Relaxed structures from a DFT study of the reaction C4H9S* → C4H8 + SH* at a full inhibitor layer of butanethiol (bound by BuSH + OH* → C4H9S* + H2O; 5.7 per nm²) on wurtzite CoO(0001) with 5.7 bridging OH per nm² (a model of cobalt's native oxide)

They can include metastable forms and reference structures, such as a clean host or a free molecule. Learned potentials proposed many of the starting structures, and made any amorphous part.

A slab (C28Co48H72O48S8), relaxed in r2SCAN+rVV10 with the first 40 atoms held:
204
Lattice="12.7368 0 0 -6.3684 11.0304 0 0 0 30" pbc="T T F"
H 1.754 0.906 6
H 8.122 0.905 6.001
H 0.161 3.662 6
H 6.529 3.664 6.001
H -1.429 6.42 6.001
H 4.937 6.42 6
H -3.023 9.176 6.001
H 3.343 9.177 6.001
O 1.616 0.841 6.953
O 7.983 0.842 6.953
O 4.662 0.851 7.036
O 11.029 0.853 7.035
O 0.023 3.599 6.952
O 3.07 3.609 7.035
O 6.391 3.6 6.953
O 9.437 3.61 7.036
O -1.568 6.356 6.953
O 1.477 6.366 7.035
O 4.799 6.357 6.953
O 7.845 6.368 7.035
O -3.161 9.113 6.953
O -0.115 9.124 7.035
O 3.206 9.114 6.953
O 6.253 9.125 7.036
Co -0.131 1.685 7.573
Co 6.237 1.686 7.574
Co -1.722 4.443 7.574
Co 4.645 4.444 7.575
Co -3.314 7.199 7.574
Co 3.053 7.201 7.575
Co -4.906 9.958 7.574
Co 1.461 9.959 7.574
Co 3.227 1.888 7.74
Co 9.595 1.89 7.74
Co 1.635 4.645 7.739
Co 8.002 4.647 7.74
Co 0.044 7.403 7.741
Co 6.411 7.405 7.74
Co -1.549 10.16 7.74
Co 4.818 10.162 7.739
O -0.096 1.845 9.531
O 6.276 1.844 9.526
O -1.647 4.589 9.548
O 4.724 4.588 9.545
O 3.133 7.348 9.547
O -3.234 7.358 9.541
O -4.752 10.145 9.525
O 1.627 10.131 9.523
O 3.143 1.806 9.69
O 9.524 1.807 9.691
O 1.616 4.586 9.67
O 7.984 4.582 9.668
O -0.134 7.338 9.657
O 6.225 7.344 9.654
O -1.658 10.088 9.683
O 4.711 10.092 9.685
Co 1.484 0.939 10.23
Co 7.861 0.932 10.201
Co -0.042 3.687 10.175
Co 6.325 3.684 10.178
Co 1.513 6.462 10.212
Co 7.879 6.465 10.186
Co 0.012 9.216 10.177
Co 6.379 9.22 10.185
Co 4.745 0.901 10.342
Co -1.71 6.396 10.305
Co 4.66 6.388 10.315
Co 3.129 9.147 10.32
Co -3.252 9.159 10.315
Co 11.119 0.898 10.364
Co 3.185 3.646 10.351
Co 9.551 3.646 10.355
O 7.741 0.995 12.137
O 6.518 3.747 12.091
O 0.151 3.776 12.093
O 7.709 6.546 12.104
O 1.334 6.551 12.138
O 0.143 9.304 12.088
O 6.517 9.304 12.096
O 1.354 1.033 12.171
O 4.705 0.826 12.306
O 11.077 0.823 12.333
O 3.196 3.587 12.311
O 9.55 3.585 12.323
O -1.692 6.34 12.273
O 4.682 6.304 12.278
O 3.203 9.038 12.297
O -3.191 9.064 12.289
Co 1.674 4.746 12.816
Co 8.024 4.738 12.81
Co -0.203 7.507 12.84
Co 6.166 7.482 12.813
Co -4.69 10.237 12.843
Co 1.694 10.2 12.816
Co 3.044 1.719 12.938
Co 9.395 1.707 12.928
Co 6.211 1.94 12.878
Co -0.185 1.996 12.888
Co 4.861 4.445 12.938
Co -1.521 4.485 12.884
Co -3.357 7.206 12.904
Co 3.016 7.182 12.925
Co -1.546 9.98 12.904
Co 4.841 9.965 12.94
S 9.105 0.138 14.701
S 2.715 0.186 14.734
S 5.742 3.259 14.699
S -0.73 3.37 14.711
S 2.695 5.661 14.709
S -0.688 8.815 14.687
S 5.754 8.753 14.694
S 8.826 5.795 14.755
H 7.68 6.457 15.033
H 0.434 0.486 15.507
H 9.771 2.924 15.462
H 0.462 6.137 15.515
H 6.855 0.394 15.57
H -2.86 8.373 15.616
H 1.405 1.944 15.74
C 1.405 0.858 15.845
H 3.638 2.933 15.818
H 3.635 8.496 15.779
C 7.848 0.65 15.948
C 10.75 2.88 15.944
C 1.463 6.278 15.929
H 7.905 1.736 16.048
C 4.653 8.197 16.041
C -1.841 8.251 15.986
C 4.68 2.756 16.098
H 4.692 7.106 16.075
H -1.666 7.184 16.139
H 1.627 7.351 16.056
H 4.814 1.682 16.245
H 10.941 1.838 16.212
H -2.102 4.821 16.843
H 1.374 4.481 17.089
H 1.614 9.911 17.147
H -1.861 10.088 17.075
C -1.967 3.783 17.163
H 4.87 4.608 17.161
C 1.612 5.541 17.246
C 1.657 0.468 17.289
C 5.044 3.541 17.347
C -1.651 9.031 17.272
H 5.004 9.906 17.285
C 1.748 10.993 17.273
C 5.068 8.814 17.365
H -4.791 10.411 17.398
H 6.117 3.435 17.545
H 9.166 0.113 17.557
H 2.682 0.739 17.565
H 8.703 3.437 17.607
H 2.658 5.582 17.571
H 6.119 8.576 17.568
H -0.606 8.966 17.597
H -0.992 3.721 17.659
H -0.346 0.873 17.974
H -0.324 6.106 18.001
H -3.604 8.542 18.025
H 6.163 0.307 18.11
H 0.738 2.246 18.062
C 9.66 3.41 18.14
C 0.68 1.164 18.231
C 0.719 6.121 18.337
H 3.15 8.554 18.301
C 7.209 0.471 18.388
H 3.178 3.193 18.364
C -2.567 8.518 18.378
H 7.335 1.555 18.489
H 9.802 2.373 18.471
H 0.978 7.176 18.488
C 4.199 8.329 18.52
C 4.25 3.09 18.568
H 4.271 7.237 18.591
H -2.336 7.465 18.575
H 4.429 2.021 18.738
H 9.383 5.362 19.03
C 9.598 4.338 19.345
H 0.577 4.313 19.529
H -2.659 10.378 19.486
H 1.021 9.741 19.642
C 0.955 0.858 19.696
H 4.442 4.945 19.674
C 0.851 5.365 19.652
C -2.433 9.323 19.663
C 1.136 10.826 19.72
C 4.62 3.875 19.818
C 4.598 8.961 19.846
H 4.55 10.052 19.787
H -2.189 4.348 19.885
H -5.455 10.813 19.886
H 1.95 1.207 19.984
H 8.818 4.034 20.046
H 1.882 5.393 20.015
H 2.163 11.023 20.037
H 5.679 3.749 20.057
H 5.623 8.693 20.114
H -1.415 9.264 20.055
H 0.228 1.342 20.352
H 0.21 5.789 20.427
H -3.113 8.963 20.438
H 6.836 0.146 20.509
H 4.038 3.555 20.685
H 3.944 8.642 20.66
